Computed values

When heavily doped SiGe (F-43m) with 0.926% substitution of Ge by N ([N] = 2.2×10²⁰ cm⁻³) (ordered alloy, neutral dopants in a periodic supercell, undoped r2SCAN lattice parameters, 3m site symmetry, without SOC) is calculated with TASK on r²SCAN geometries (remark: not checked against measurements), the shift of the lowest majority-spin VBM-derived level upon doping is -0.032 eV, the spectral weight of the lowest component of the split valence band maximum in the majority-spin channel is 64 %, the shift of the second-lowest majority-spin VBM-derived level upon doping is 0.040 eV and the majority-spin spectral weight of the second-lowest VBM sublevel is 31 %.
We ran TASK on r²SCAN+rVV10 geometries on As-doped 2H-MoTe2 (P63/mmc) with 1% of Te sites substituted (2.6×10²⁰ cm⁻³) (layered bulk, neutral dopants in a periodic supercell, undoped r2SCAN+rVV10 lattice parameters, without SOC) (remark: not checked against measurements) and found that its doping-induced shift of the lowest level of the split valence band edge (minority spin) is -0.190 eV, its spectral weight of the lowest sublevel of the split VB edge for minority spin is 9 %, its energy of the second-lowest minority-spin VBM-derived level relative to the undoped VBM is 0.073 eV and its spectral weight of the second-lowest VBM-derived level (minority spin) is 83 %.
When Mn-doped InGaZnO4 (R3m, 11.1% of Zn sites substituted, 1.4×10²¹ cm⁻³) (crystal with separate Ga and Zn layers, neutral dopants in a periodic supercell, undoped r2SCAN lattice parameters, without SOC) is calculated with HSE06 on r²SCAN geometries (remark: not checked against measurements; the valence band edge is ill-defined), the shift of the lowest majority-spin VBM-derived level upon doping is -0.197 eV, the spectral weight of the lowest component of the split valence band maximum in the majority-spin channel is 50 %, the shift of the second-lowest majority-spin VBM-derived level upon doping is 1.073 eV and the majority-spin spectral weight of the second-lowest VBM sublevel is 34 %.
We ran TASK on r²SCAN geometries on wurtzite CdS (P63mc) with Cl on 1.39% of the S sites (2.8×10²⁰ cm⁻³) (periodic array of neutral dopants, at the undoped r2SCAN+rVV10 lattice, no spin-orbit coupling) (remark: not checked against measurements) and found that its doping-induced shift of the lowest sublevel of the split valence band edge is -0.260 eV, its lowest-sublevel spectral weight of the split valence band edge Ev is 8 %, its valence band edge shift due to doping (second split component from the bottom) is 0.003 eV and its SW of the 2nd-lowest VBM sublevel is 89 %.